First-principles data

G₀W₀@r2SCAN gives Sc3HfN4 (Cmmm, No. 65) a hot-electron lifetime at 2 eV (G0W0) of 6.6 fs, a G₀W₀ IMFP for 2 eV electrons of 5.3 nm and a G₀W₀ IMFP for 5 eV electrons of 0.8 nm.
G₀W₀@r2SCAN predicts that SrAl2H2 (P-3m1) has a hot-electron lifetime at 2 eV (G0W0) of 10.8 fs, a G₀W₀ IMFP for 2 eV electrons of 7.1 nm, a G₀W₀ IMFP for 5 eV electrons of 1.62 nm, a G0W0 hole lifetime at 2 eV of 7.2 fs and an inelastic scattering length of holes at 2 eV in the G0W0 approximation of 4.4 nm.
G₀W₀@r2SCAN gives HfTe (P4/nmm, No. 129) a hot-electron lifetime at 2 eV (G0W0) of 4.2 fs, a G₀W₀ IMFP for 2 eV electrons of 1.9 nm, a G₀W₀ IMFP for 5 eV electrons of 0.9 nm, a G0W0 hole lifetime at 2 eV of 5.8 fs and an inelastic scattering length of holes at 2 eV in the G0W0 approximation of 1.2 nm.
G₀W₀@r2SCAN gives HfNbPt6 (P63/mmc) a hot-electron lifetime at 2 eV (G0W0) of 8.1 fs, a G₀W₀ IMFP for 2 eV electrons of 1.7 nm, a G₀W₀ IMFP for 5 eV electrons of 0.9 nm, a G0W0 hole lifetime at 2 eV of 11.8 fs and an inelastic scattering length of holes at 2 eV in the G0W0 approximation of 3.5 nm.
G₀W₀@r2SCAN predicts that Sc3ZrN4 (Cmmm) has a hot-electron lifetime at 2 eV (G0W0) of 6.5 fs, a G₀W₀ IMFP for 2 eV electrons of 4.8 nm and a G₀W₀ IMFP for 5 eV electrons of 1.0 nm.
G₀W₀@r2SCAN predicts that δ′-NbN has a hot-electron lifetime at 2 eV (G0W0) of 13.0 fs, a G₀W₀ IMFP for 2 eV electrons of 5.7 nm, a G₀W₀ IMFP for 5 eV electrons of 0.8 nm, a G0W0 hole lifetime at 2 eV of 4.5 fs and an inelastic scattering length of holes at 2 eV in the G0W0 approximation of 2.6 nm.
G₀W₀@r2SCAN predicts that Tl4Pb4Sn (I4/mmm, No. 139) has a hot-electron lifetime at 2 eV (G0W0) of 10.0 fs, a G₀W₀ IMFP for 2 eV electrons of 10.1 nm, a G₀W₀ IMFP for 5 eV electrons of 1.76 nm, a G0W0 hole lifetime at 2 eV of 9.0 fs and an inelastic scattering length of holes at 2 eV in the G0W0 approximation of 6.0 nm.
G₀W₀@r2SCAN gives CaCu4P3 (P4/mmm, No. 123) a hot-electron lifetime at 2 eV (G0W0) of 12.1 fs, a G₀W₀ IMFP for 2 eV electrons of 5.6 nm, a G₀W₀ IMFP for 5 eV electrons of 1.9 nm, a G0W0 hole lifetime at 2 eV of 6.7 fs and an inelastic scattering length of holes at 2 eV in the G0W0 approximation of 2.1 nm.
G₀W₀@r2SCAN predicts that Rh3In2S2 (R-3m, No. 166) has a hot-electron lifetime at 2 eV (G0W0) of 5.2 fs, a G₀W₀ IMFP for 2 eV electrons of 2.3 nm, a G₀W₀ IMFP for 5 eV electrons of 1.3 nm, a G0W0 hole lifetime at 2 eV of 3.1 fs and an inelastic scattering length of holes at 2 eV in the G0W0 approximation of 0.71 nm.
G₀W₀@r2SCAN gives SrPd (Cmcm, No. 63) a hot-electron lifetime at 2 eV (G0W0) of 5.7 fs, a G₀W₀ IMFP for 2 eV electrons of 2.2 nm, a G₀W₀ IMFP for 5 eV electrons of 0.7 nm, a G0W0 hole lifetime at 2 eV of 5.9 fs and an inelastic scattering length of holes at 2 eV in the G0W0 approximation of 0.8 nm.
G₀W₀@r2SCAN gives YPdAg (Cmcm, No. 63) a hot-electron lifetime at 2 eV (G0W0) of 5.3 fs, a G₀W₀ IMFP for 2 eV electrons of 2.0 nm, a G₀W₀ IMFP for 5 eV electrons of 0.6 nm, a G0W0 hole lifetime at 2 eV of 7.3 fs and an inelastic scattering length of holes at 2 eV in the G0W0 approximation of 3.1 nm.
G₀W₀@r2SCAN predicts that TlIn4 (I4/m, No. 87) (start: r²SCAN) has a hot-electron lifetime at 2 eV (G0W0) of 10.8 fs, a G₀W₀ IMFP for 2 eV electrons of 16.9 nm, a G0W0 hole lifetime at 2 eV of 9.3 fs, an inelastic scattering length of holes at 2 eV in the G0W0 approximation of 11.1 nm and a G₀W₀ IMFP for 5 eV electrons of 3.3 nm.